First-principles data

Ta2Pd9Au (P4/mmm) was studied in r²SCAN, where its N_5d(EF) of Ta in states/(eV·Ta atom) equals 0.31, its N_4d(EF) of Pd in states/(eV·Pd atom) equals 0.10 and its N_5d(EF) of Au in states/(eV·Au atom) equals 0.18. Within r2SCAN+rVV10, AgCdScCl6 (P-31c) is found to have an energy separation ΔE to the next valence band of 0.00 eV.